Calculated properties

HISS gives the O-site N dopant in amorphous InGaZnO (In/Ga/Zn = 4/1/1) (remark: a learned potential made the glass; not checked against measurements, and a related check on crystals missed; a single hole may be bound too weakly) a standard deviation over sites of the effective correlation energy U of 0.78 eV.
ωB97M-V//ωB97X-D3(BJ) gives the gas-phase dissociation WCl2(NH2)⁺ → WCl(NH2) + Cl⁺ (remark: not checked against measurements; a ground state's spin is unsure) a ΔE of dissociation at 0 K of 9.93 eV.
HSE06 on r2SCAN geometries gives an O atom (neighbours Zn at 1.94 Å (which has 4 O), Zn at 2.00 Å (4 O), In at 2.11 Å (4 O); 3.22 Å from the defect) at an O vacancy (charge +1; the missing O was bonded to 2 In and 2 Zn; nearest metals Zn at 1.7 Å, In at 2.1 Å, Zn at 2.3 Å, In at 2.4 Å and In at 3.8 Å) in amorphous In-Ga-Zn oxide (In:Ga:Zn = 3:1:1) (remark: not checked against measurements; a learned potential made the glass; it may ionize in a larger cell; this form is never the stable one in HSE06) a Fermi contact coupling A_iso of ¹⁷O of -77.0 MHz, a smallest-magnitude principal value of the ¹⁷O hyperfine tensor of -59.0 MHz, an intermediate-magnitude principal value of the ¹⁷O hyperfine tensor of -60.0 MHz and a ¹⁷O HFC tensor principal value of greatest magnitude of -111 MHz.
ωB97M-V//r2SCAN+rVV10 gives the ligand transfer F* + SiCl3(CH3) → Cl* + SiFCl2(CH3), which hands Cl to a top Zn atom (originally bonded to 4 F and 1 O) on fluorinated wurtzite ZnO(10-10), with 11.9 F per nm² (1.34 nm² cell) (remark: not checked against measurements; the surface is metastable, as it has a lower form) a binding energy of the reactant on the surface before reaction (negative if bound) of -0.60 eV, a ΔE (separated reactants → separated products) of -1.03 eV, a reaction energy with products still adsorbed, relative to the separated reactants of -1.03 eV and an energy to desorb the gaseous product of 0.00 eV.
RPBE//r2SCAN+rVV10 predicts that the etch step *Hf + *OH + HF(g) + H2O(g) → *Hf-F + H2O(g) + H2O(g) (HF turning OH into H2O, with H2O as the proton's relay) on HfO2(001) in the monoclinic phase, hydroxylated with 7.6 bridge-site OH per nm² (cell area 1.06 nm²) (remark: not checked against measurements; a better way to the gas may need less; a lower path may exist; the barrier may be largely the molecule's release from another site) has an Ea,overall (largest rise from any state to a later one, incl. desorption) of 0.61 eV.
DFT-r2SCAN predicts that V_O defect in amorphous In-Ga-Zn oxide, In/Ga/Zn = 1/1/4 (EF − E_CBM = 0, Δμ = 0 with respect to ½O2) (remark: a learned potential made the glass; not checked against measurements) has a std. dev. over samples of the combined lowest formation energy and long-range migration barrier, charge +2 of 0.17 eV.
r2SCAN+rVV10 gives one NO molecule in CH2-bridged OSG (SiCOH) with CH2 at 25% of the bridging sites (modeled as Si32C16O48H32) (solute at rest in its lowest-energy site in one amorphous cell, centred 3.08 Å from the nearest atom of the solute-free host, minimum solute–host separation r(N–O) = 2.88 Å) (remark: the glass is a bond-switching model; the search can miss sites where the gas takes an electron or reacts) a highest harmonic eigenfrequency of the guest with the glass immobilised of 1970 1/cm, a 2nd highest harmonic frequency of the guest (host atoms fixed) of 110 1/cm, an ω_harm of the guest (3rd highest mode, fixed host) of 60 1/cm, a 4th highest harmonic frequency of the guest (host atoms fixed) of 50 1/cm and a 5th highest harmonic frequency of the guest (host atoms fixed) of 30 1/cm.
binary-encounter-Bethe (BEB) theory on Hartree-Fock orbitals with an ωB97M-V threshold gives gaseous Mo(PMe3) (name: (trimethylphosphine)molybdenum) (remark: not checked against measurements; Hartree-Fock's electronic state may differ from DFT's; a ground state's spin is unsure) a total electron ionization (EI) cross-section maximum of 19.0 Å² and an electron impact energy at maximum σ_ion of 64 eV.
DFT-PBEsol predicts that the MnP-type NiSi(010) / 4 atomic planes of bcc Mo(110) / MnP-type NiSi(010) junction (listed from the bottom up, matched at 3:13:3 surface cells, strained by up to 3.3%, each crystal's close-packed rows turned from the last one's by 1° then 1°) (remark: the same calculation in r2SCAN missed its lab check; an idealized interface; a lower structure may exist) has a Wa(Mo/top NiSi) of 4.22 J m⁻².
HISS predicts that an N vacancy near the interface of Si3N4 on the polar faces of GaN (1.4 Å into the amorphous Si3N4 from interface 2, the N face, (000-1), of GaN against Si3N4, total charge +2, reaction: H in the N vacancy → the vacancy + H on a nearby anion) (remark: one path at one site in one model; not checked against measurements) has an Ea,fwd of 1.34 eV, a barrier height for the reverse reaction of 2.95 eV and a ΔE = E_final − E_initial of -1.60 eV.
HSE06 + Boltzmann transport with a constant relaxation time gives LiRhSn4 (space group No. 140) (at the r2SCAN equilibrium geometry) (remark: the same calculation in r2SCAN missed its lab check on Hall coefficients for a constant mean free path; a component's sign depends on the scattering that is assumed; may not be converged; so anisotropic that a polycrystal's value can lie far from the mean) a low-field ordinary Hall constant at 295 K for a field applied along the a direction (positive if hole-like) of 0.489 ×10⁻¹⁰ m³/C, a low-field ordinary RH (295 K, H ∥ c) of 3.58 ×10⁻¹⁰ m³/C and an ordinary RH at 295 K (low-field limit, directional average, negative if electron-like) of 1.52 ×10⁻¹⁰ m³/C.
optB88-vdW//rev-vdW-DF2 gives SiH2 adsorbed on Si-terminated C54-TiSi2(111) (remark: the same calculation in rev-vdW-DF2 missed its lab check) an E_form using SiH4 gas and H2 gas as references of -0.24 eV.
ωB97X-D3(BJ) gives the gas-phase ligand exchange HfCl4 + SiH3N(CH3)2 → Hf(N(CH3)2)Cl3 + SiH3Cl an entropy change of the reaction at 298 K and 1 bar of 3.6 J/(mol K) and a ΣZPE(products) − ΣZPE(reactants) of -1.2 kJ mol⁻¹.
harmonic transition-state theory on RPBE//rev-vdW-DF2 predicts that the decomposition of surface-bound CH3OH to surface-bound CH3O and H on Rh(111) with 3.0 coadsorbed CH2CHCH2 per nm² (A = 1.01 nm²) has a log10 of the reverse rate constant in s⁻¹ at 300 °C, per site at unit coverages of 7.8.
DFT-r2SCAN gives a freestanding 1.72 nm thick membrane with (110) surface orientation, made of AlPt (space group No. 198) (30 atomic layers thick, Al outermost and Al/Pt second on each side, 0.65 Å apart before relaxation, current in the [1-10] direction at 300 K) (remark: not checked against measurements) a ballistic conductance per unit width at E − EF = -0.2 eV of 7.20 G₀/nm, a ballistic conductance per unit width at E − EF = -0.1 eV of 7.65 G₀/nm, a ballistic conductance per unit width at E − EF = +0.1 eV of 8.15 G₀/nm and a ballistic conductance per unit width at E − EF = +0.2 eV of 7.39 G₀/nm.
RPBE on r2SCAN+rVV10 geometries predicts that Co adatom on a free-standing 1H-WS2 monolayer with a nearest-neighbour S divacancy in the top layer (remark: the same calculation in r2SCAN+rVV10 missed its lab check) has an Eb at the lowest-energy site, relative to the free atom (positive = bound) of 3.20 eV, a saddle-point energy for passing through, measured from the free-atom limit of 0.20 eV, a ΔE at the most stable site, relative to an adatom on the defect-free sheet of -1.50 eV and an energy relative to an adatom on the pristine sheet at the transition state for passing through of 1.91 eV.
PBEsol on r2SCAN geometries predicts that a primary knock-on oxygen atom in Al2O3 (corundum, CN = 4 (Al), 190 atoms, 0 K, one run with E_PKA = 39.1 eV, direction [-0.23 1 -0.77 0.51], 55° off a PKA-to-ligand vector, impact parameter b = 0.7 Å to O 2.6 Å ahead) (remark: not checked against measurements) has a highest potential energy of any trajectory frame, referenced to the ideal crystal of 27.55 eV.
B3LYP-D4/C-PCM with no outer waters predicts that [ReO2F3(H2O)] in water (distorted coordination octahedron, total spin 0) has a shortest Re–F bond length of 1.882 angstrom, a d_max(Re–F) of 1.936 angstrom, a shortest bond length from Re to oxo of 1.685 Å, a longest bond length from Re to oxo of 1.695 Å and a Re–O(H2O) bond length of 2.249 angstrom.
r2SCAN-D4/SMD//B3LYP-D4 gives In–N bond cleavage in In(OH)2(H2O)-NHIn(OH)2(H2O) (a cluster model of InN) by H3PO4 in aqueous solution (3 additional explicit waters, etchant concentration 1 mol L⁻¹, via initial coordination of the entering ligand to the metal, not the lowest route located) (remark: this method missed its lab check; the metal has fewer neighbors than in many solids, so may react far more easily than its film; the metal may hold too few waters; ωB97M-V's barriers on metals are below measured ones; forms with a further bridge, which can be much lower, were left out) an activation free energy at 25 °C (largest rise from the reactants or any earlier minimum) of 82.4 kJ mol⁻¹.
PBEsol on HSE06 geometries predicts that the mean line of the regular Al atoms inside the amorphous Al2O3 in a stack of Al2O3/SiO2 on Si(001) (remark: one small model of the interface; the frozen core made Al's shifts 12% off in test molecules) has an atom-to-atom standard deviation σ of the Al 2p chemical shift (initial state) of 0.37 eV.
DFT-HSE06 predicts that the silicon interstitial in corundum-type Ga2O3 (each chemical potential set to the energy per atom of the pure element) (remark: a lower state may be missing; not checked against measurements) has a defect formation energy E^f for a mid-gap Fermi level of -2.56 eV, an energetically most favorable charge state, Fermi level halfway between VBM and CBM of 4 e and a formation energy at the VBM for charge state +4 of -11.84 eV.
B2GP-PLYP-D3(BJ)//ωB97X-D3(BJ) gives the gas-phase dissociative electron attachment e⁻ + Ni(CO)3(NMe3) → Ni(CO)3⁻ + NMe3 (remark: not checked against measurements; spin-contaminated) a minimum energy thermochemically required for the reaction at 0 K of 0.38 eV.
r2SCAN-D4//PBE0-D3(BJ) predicts that the gas-phase reaction MoBr2 → MoBr + Br has a bond dissociation energy at 298 K (as an enthalpy) of 325.0 kJ mol⁻¹.
rev-vdW-DF2//r2SCAN+rVV10 predicts that the reaction Hf(NMe2)4 → Hf(NMe2)3* + NMe2* (Hf(NMe2)4 = tetrakis(dimethylamido)hafnium) at a full inhibitor layer of ethanethiol (bound by EtSH → C2H5S* + ½ H2; 6.1 per nm²) on pristine W(110) (supercell area of 1.48 nm²) (remark: not checked against measurements; from a constrained structure, not a true saddle; the inhibitors move aside, over an unknown barrier) has an apparent activation energy relative to the separated reactants of 3.61 eV, a transition-state energy relative to the adsorbed state of 4.03 eV and an ETS(inhibited) − ETS(uninhibited), each at its best site of 6.61 eV.
DFT-r2SCAN predicts that defect complex of an oxygen vacancy and an added selenium atom near the a-Al2O3/a-InGaZnO4 heterointerface (depth in a-Al2O3 = 0.6 Å, relative to interface 1) (remark: one site in one model; includes a wider rearrangement of the stack; the same calculation in HSE06 missed its lab check) has a (+2/0) charge transition level above the VBM of amorphous InGaZnO4 of 1.35 eV.
DD-r2SCAN predicts that a copper-for-silicon substitution in α-quartz O2Si (space group No. 154) (M_tot = 2 μ_B at q = -1, M_tot = 1 μ_B at q = -2) (remark: such values missed their lab check) has a relaxation energy in charge state -1, from the equilibrium geometry of charge state -2 of 1.22 eV, a Huang–Rhys factor in charge state -1, starting from the geometry of charge state -2 of 28, a ħω_eff, charge state q = -1, along the -1/-2 configuration coordinate of 36 meV, a relaxation energy in charge state -2, from the equilibrium geometry of charge state -1 of 1.22 eV, a Huang–Rhys factor in charge state -2, starting from the geometry of charge state -1 of 29 and a ħω_eff, charge state q = -2, along the -1/-2 configuration coordinate of 33 meV.
B2GP-PLYP-D3(BJ)//ωB97X-D3(BJ) gives e + IrF → Ir+ + F- + e (ion-pair production, gas phase) (remark: not checked against measurements; includes a large, rough spin-orbit shift; a ground state's spin is unsure) a minimum energy thermochemically required for the reaction at 0 K of 9.45 eV.
r2SCAN+rVV10 gives the etch step *MoCl3 + *Cl → MoCl4(g) (the Mo is an adatom, and takes Cl from the terrace) on Mo(110) with 5.4 Cl/nm² on the terrace (cell area 1.12 nm²) (remark: not checked against measurements; a structure isn't fully relaxed) a reaction energy excluding product desorption of -0.31 eV.
DFT-HSE06 predicts that polar orthorhombic (Pca21) HfO2 with La on 12.5% of the cation sites and W on 6.25% of the cation sites (cell and ions relaxed to zero stress, single Hf26La4W2O64 SQS cell) (remark: not checked against measurements) has an ε∞ (mean) of 4.45.
r2SCAN + T-matrix and Boltzmann transport predicts that Ga on In's site in zinc-blende InP (space group F-43m) (neutral, 1e20 defects/cm³) (remark: this method missed its lab check) has a lattice thermal conductivity at 300 K with defect scattering from the mass difference only of 46.1 W/m·K and a κL (300 K, defect IFC perturbation only) of 49.9 W/m·K.
G0W0@r2SCAN + r2SCAN relaxation energies predicts that an iridium-for-silicon substitution in N2OSi2 (space group No. 36) (remark: spin-orbit coupling matters here, and is left out; less sure for a partly filled d or f shell; the host's gap may be too narrow; not converged with the cell's size; not checked against measurements) has a (+1/0) thermodynamic transition level above the valence band edge of 2.42 eV, a (0/−1) thermodynamic transition level above the valence band edge of 3.97 eV and a (−1/−2) thermodynamic transition level above the valence band edge of 4.82 eV.
CCSD(T)//ωB97X-D3(BJ) gives dissociative electron capture by gaseous TiClI to give TiCl⁻ and atomic iodine (remark: not checked against measurements) a minimum energy thermochemically required for the reaction at 0 K of 2.40 eV.